Simulation summary

[HSE06 hybrid DFT] WRhPtNi (space group I-4m2), (100) surface, 9.5 Å film: calculated band-gap energy = 0.0 eV
[GGA-PBEsol] CdZn₄S₃Te₂(010) surface (space group #44), 6.1 Å film: ionization energy = 4.8 eV